We ran r2SCAN on Rb2ZrBrCl5 in I4mm and found that its formation energy from the elements is -2.22 eV per atom.

When Ga3PAs2 in C2221 is calculated with PET-MAD-S 1.6 (machine-learned potential), the mean atomic volume is 21.9 Å^3/atom.

We ran HSE06 on Cs2PdH6 in Fm-3m and found that its B0 is 12 GPa.

When the Zr2NiAsP (11-20) surface in P63/mmc (3.8 Å thick layer) is calculated with r2SCAN, the E_surf is 1.70 J/m^2.